First-principles data

## MoZn3 in #221
DFT (r2SCAN) results
atomic volume: 14.0 A^3/atom

## LaPtAg in #63
DFT (r2SCAN) results
shear modulus of elasticity: 24 GPa
Young's modulus: 66 GPa

## CaCoF6 in #148, temperature: 300, grain: 20
Boltzmann equation in r2SCAN+U results
average frequency-normalised phonon broadening at 300 K from r2SCAN+U Boltzmann transport calculations: 6.28 %
relative contribution of phonon coherences to the lattice thermal conductivity at 300 K (BTE, r2SCAN+U): 19.87 %

## Sm2Fe5Co12C in #12
r2SCAN+DMFT at 600 K with a fixed double counting results
change in resistivity ρ on lowering the assumed scattering rate from Γ to Γ/10: 7 %
S²σ (paramagnetic, DMFT, T = 600 K): 0.0 μW/(cm K²)
paramagnetic-state electron thermal conductivity at 600 K from dynamical mean-field theory: 15.2 W m-1 K-1